Q: What does RPBE on r²SCAN+rVV10 geometries give for Ta adatom on free-standing 1L 1H-MoSe2 with one V_Mo point defect (remark: the same calculation in r2SCAN+rVV10 missed its lab check)?
A: The binding energy at the global-minimum site with respect to the free atom, positive if bound is 13.34 eV and the energy change from an adatom on the pristine sheet to the most stable site is -11.63 eV.

Task: estimate the r²SCAN+rVV10 result for one Bi atom on free-standing monolayer 1T-PtS2 with two S vacancies, one in each face and as close as they can be (remark: this method missed its lab check; may not be converged; the empty opening is metastable).
Answer: binding energy at the global-minimum site with respect to the free atom, positive if bound 3.58 eV, transition-state energy for penetration relative to the free atom -1.41 eV, formation energy at the most stable site, referenced to bulk Bi -1.04 eV, energy of the penetration transition state referenced to bulk Bi 1.14 eV, energy change from an adatom on the pristine sheet to the most stable site -2.91 eV and saddle-point energy for permeation through the sheet, relative to an adatom on the pristine sheet -0.73 eV

Q: What does RPBE on r²SCAN+rVV10 geometries give for single Mn atom on S-deficient freestanding monolayer 1H-WS2, two neighbouring S atoms removed from the top surface (remark: the same calculation in r2SCAN+rVV10 missed its lab check)?
A: The binding energy at the global-minimum site with respect to the free atom, positive if bound is 2.66 eV, the transition-state energy for penetration relative to the free atom is 1.17 eV, the energy change from an adatom on the pristine sheet to the most stable site is -2.71 eV and the saddle-point energy for permeation through the sheet, relative to an adatom on the pristine sheet is 1.12 eV.

Q: What does RPBE on r²SCAN+rVV10 geometries give for single Au atom on suspended pristine single-layer 1H-MoS2, 4% biaxial tension applied (remark: the same calculation in r2SCAN+rVV10 missed its lab check)?
A: The binding energy at the global-minimum site with respect to the free atom, positive if bound is 0.39 eV and the transition-state energy for penetration relative to the free atom is 3.48 eV.

Q: What does r2SCAN give for interstitial H paired with Mo substituting for Al in Al in Fm-3m (supercell, N_sites = 108) (remark: not checked against measurements)?
A: The E_bind for the most energetically favourable geometry found (positive if bound) is 0.218 eV.

Q: What does rev-vdW-DF2 on r²SCAN+rVV10 geometries give for one indium atom on an unsupported, defect-free monolayer of 1H-MoTe2 (remark: the same calculation in r2SCAN+rVV10 missed its lab check)?
A: The binding energy at the global-minimum site with respect to the free atom, positive if bound is 1.15 eV and the transition-state energy for penetration relative to the free atom is 2.04 eV.

Q: What does r²SCAN+rVV10 give for one Cr atom on free-standing monolayer 1H-MoS2 with three empty S columns about one ring (remark: this method missed its lab check)?
A: The binding energy at the global-minimum site with respect to the free atom, positive if bound is 3.37 eV, the transition-state energy for penetration relative to the free atom is -1.97 eV, the formation energy at the most stable site, referenced to bulk Cr is 0.38 eV, the energy of the penetration transition state referenced to bulk Cr is 1.78 eV, the energy change from an adatom on the pristine sheet to the most stable site is -2.00 eV and the saddle-point energy for permeation through the sheet, relative to an adatom on the pristine sheet is -0.60 eV.

Q: What does r2SCAN give for the defect pair of interstitial oxygen and off-center fluorine substituting for molybdenum in Mo in Im-3m (supercell, N_sites = 108) (remark: not checked against measurements; may include binding to the vacancy beside F; the interaction reaches far, so further shells and periodic images may matter)?
A: The E_bind for the most energetically favourable geometry found (positive if bound) is 2.653 eV.

Q: What does HSE06+rVV10 on r²SCAN+rVV10 geometries give for Co adatom on a free-standing 1H-WSe2 monolayer containing a single top-layer Se vacancy (remark: the same calculation in r2SCAN+rVV10 missed its lab check)?
A: The binding energy at the global-minimum site with respect to the free atom, positive if bound is 3.23 eV, the transition-state energy for penetration relative to the free atom is 0.02 eV, the energy change from an adatom on the pristine sheet to the most stable site is -2.43 eV and the saddle-point energy for permeation through the sheet, relative to an adatom on the pristine sheet is 0.82 eV.

Task: estimate the r²SCAN+rVV10 result for a single Pb atom on free-standing graphene with a mono-H-terminated divacancy (4 rim atoms, one H each) (remark: this method missed its lab check).
Answer: binding energy at the global-minimum site with respect to the free atom, positive if bound 0.96 eV, transition-state energy for penetration relative to the free atom 3.04 eV, formation energy at the most stable site, referenced to bulk Pb 2.14 eV, energy of the penetration transition state referenced to bulk Pb 6.14 eV, energy change from an adatom on the pristine sheet to the most stable site -0.49 eV and saddle-point energy for permeation through the sheet, relative to an adatom on the pristine sheet 3.51 eV

Q: What does r²SCAN+rVV10 give for single Co adatom on a free-standing pristine 1T-HfS2 monolayer (remark: this method missed its lab check)?
A: The binding energy at the global-minimum site with respect to the free atom, positive if bound is 3.54 eV, the transition-state energy for penetration relative to the free atom is -1.12 eV, the formation energy at the most stable site, referenced to bulk Co is 1.35 eV and the energy of the penetration transition state referenced to bulk Co is 3.77 eV.

Q: What does RPBE on r²SCAN+rVV10 geometries give for single Mg atom on freestanding graphene with a divacancy reconstructed into three pentagons and three heptagons (remark: the same calculation in r2SCAN+rVV10 missed its lab check)?
A: The binding energy at the global-minimum site with respect to the free atom, positive if bound is 0.32 eV, the transition-state energy for penetration relative to the free atom is 5.98 eV, the energy change from an adatom on the pristine sheet to the most stable site is -0.37 eV and the saddle-point energy for permeation through the sheet, relative to an adatom on the pristine sheet is 5.93 eV.

Task: estimate the rev-vdW-DF2 on r²SCAN+rVV10 geometries result for single Pt atom on S-deficient freestanding monolayer 1T-HfS2, with a closest pair of S atoms removed from the top and bottom surfaces (remark: the same calculation in r2SCAN+rVV10 missed its lab check).
Answer: binding energy at the global-minimum site with respect to the free atom, positive if bound 7.36 eV, transition-state energy for penetration relative to the free atom -5.95 eV, energy change from an adatom on the pristine sheet to the most stable site -2.75 eV and saddle-point energy for permeation through the sheet, relative to an adatom on the pristine sheet -1.34 eV

Task: estimate the rev-vdW-DF2 on r²SCAN+rVV10 geometries result for one nickel atom on an unsupported 1H-WS2 monolayer with a pair of sulfur vacancies stacked directly above one another in the two faces (remark: the same calculation in r2SCAN+rVV10 missed its lab check).
Answer: binding energy at the global-minimum site with respect to the free atom, positive if bound 4.17 eV, transition-state energy for penetration relative to the free atom -1.45 eV, energy change from an adatom on the pristine sheet to the most stable site -1.01 eV and saddle-point energy for permeation through the sheet, relative to an adatom on the pristine sheet 1.71 eV

Task: estimate the r2SCAN result for the Ta-Cl pair (Ta on Cu's site and Cl on Cu's site) in Cu in Fm-3m (108-site supercell, 4.96 Å apart, on lattice sites 5.05 Å apart, sharing 1 host neighbour) (remark: this method missed its lab check on indium's pairs in Cu and Ag; the interaction reaches far, so further shells and periodic images may matter).
Answer: binding energy (positive for attraction) 0.105 eV

Q: What does r²SCAN+rVV10 give for Bi adatom on a free-standing 1H-MoS2 monolayer containing a single top-layer S vacancy (remark: this method missed its lab check)?
A: The binding energy at the global-minimum site with respect to the free atom, positive if bound is 2.92 eV, the transition-state energy for penetration relative to the free atom is 5.52 eV, the formation energy at the most stable site, referenced to bulk Bi is -0.37 eV, the energy of the penetration transition state referenced to bulk Bi is 8.07 eV, the energy change from an adatom on the pristine sheet to the most stable site is -2.59 eV and the saddle-point energy for permeation through the sheet, relative to an adatom on the pristine sheet is 5.85 eV.